DFT results

Q: What does r²SCAN+rVV10 give for LiSrBrCl$_{2}$ (P2$_{1}$/m, #11)?
A: The average QTAIM atomic volume of Li is 3.8 Å^3, the average QTAIM atomic volume of Sr is 19.1 Å^3, the average QTAIM atomic volume of Br is 41.3 Å^3 and the average QTAIM atomic volume of Cl is 33.9 Å^3.

Q: What does DFT-r2SCAN give for Li$_{2}$B$_{4}$O$_{7}$ (I4$_{1}$cd, #110)?
A: The V$_{zz}$ at the Li nucleus is 0.125 ×10²¹ V/m², the Li quadrupolar asymmetry parameter η$_{Q}$ is 0.93, the absolute value of eQV_zz/h at the lithium nucleus is 0.121 MHz and the Li NQR frequency ν$_{NQR}$ (highest line) is 0.069 MHz.